Simulation summary

## Al2BP3 (space group P3m1), -2.4% biaxial strain in the (0001) plane
PET-OMat-S (machine-learned potential) results
E(ε) − E(0): 12.39 meV/atom
mean biaxial stress (tension positive): -4.770 GPa

## LiBGeO4 (space group I-4, tetragonal), under biaxial strain of +1.6% in the (001) plane, other dimensions fixed
PET-OMat-S (machine-learned potential) results
E(ε) − E(0): 3.090 meV/atom
mean biaxial stress (tension positive): 2.905 GPa

## CuAu-ordered GaP0.5As0.5 (space group P-4m2, tetragonal), under biaxial strain of +2.25% in the (001) plane, other dimensions fixed
GFN1-xTB (tight binding) results
E(ε) − E(0): 9.647 meV/atom
mean biaxial stress (tension positive): 2.832 GPa

## B3N2As (space group I-4m2, tetragonal), -1% uniaxial deformation along [100]
PBEsol results
E(ε) − E(0): 1.428 meV/atom
σ_uniaxial (tensile > 0): -5.448 GPa

## rhombohedral TiBaO3 (space group R3m, rhombohedral), under biaxial strain of +1.5% in the (0001) plane, other dimensions fixed
PBEsol results
E(ε) − E(0): 5.615 meV/atom
mean biaxial stress (tension positive): 4.690 GPa

## ordered Si0.5Ge0.5 (space group P-3m1, trigonal), ε_biax = +3% in the (0001) plane
PBE+D2 results
E(ε) − E(0): 22.61 meV/atom
mean biaxial stress (tension positive): 5.453 GPa

## ordered Sn0.25Si0.75 (space group P3m1, trigonal), ε_biax = +2% in the (0001) plane
PET-MAD-S 1.6 (machine-learned potential) results
E(ε) − E(0): 9.218 meV/atom
mean biaxial stress (tension positive): 3.045 GPa

## B2 AuZn (space group Pm-3m), +1% uniaxial strain along [111], other dimensions held
MACE-MPA-0 (machine-learned potential) results
E(ε) − E(0): 0.840 meV/atom
σ_uniaxial (tensile > 0): 1.627 GPa

## In (space group I4/mmm), +0.5% biaxial strain in the (110) plane
PBEsol results
remark: doubtful
E(ε) − E(0): 0.366 meV/atom

## 3C-SiC, ε_biax = -2.4% in the (001) plane
GFN1-xTB (tight binding) results
E(ε) − E(0): 14.65 meV/atom
mean biaxial stress (tension positive): -8.827 GPa

## B2AsSb (space group R3m, rhombohedral), +3% uniaxial deformation along [0001]
PET-OMat-S+D3(BJ) (machine-learned potential) results
E(ε) − E(0): 10.75 meV/atom
σ_uniaxial (tensile > 0): 7.331 GPa

## Pd (space group Fm-3m), +1.12% shear strain between [110] and [001]
EAM (force field) results
E(ε) − E(0): 0.414 meV/atom
shearing stress: 0.797 GPa

## beta-cristobalite SiO2 (space group I-42d, tetragonal), under biaxial strain of -4.5% in the (110) plane, other dimensions fixed
PBEsol results
E(ε) − E(0): 16.64 meV/atom
mean biaxial stress (tension positive): -3.912 GPa

## gallium nitride (GaN), ε_biax = -1.6% in the (11-20) plane
GFN1-xTB (tight binding) results
E(ε) − E(0): 4.250 meV/atom
mean biaxial stress (tension positive): -3.333 GPa

## α-BeSO4, under biaxial strain of +2.4% in the (001) plane, other dimensions fixed
PET-MAD-S 1.6 (machine-learned potential) results
E(ε) − E(0): 2.645 meV/atom
mean biaxial stress (tension positive): 1.454 GPa

## ordered Mg0.5Cd0.5S (space group P-4m2, tetragonal), ε_biax = +3% in the (001) plane
PBEsol+D3 results
E(ε) − E(0): 5.207 meV/atom
mean biaxial stress (tension positive): 1.162 GPa